ZnTe [F-43m], Cl on Te's site next to a vacancy of Zn, charge -1, C3v symmetry
functional: r2SCAN
⟨d(Cl–Zn)⟩ (defect Cl, 3 neighbors, 64-site cell, 1 k-point): 2.564 Å
total spin moment m_spin: 0 μB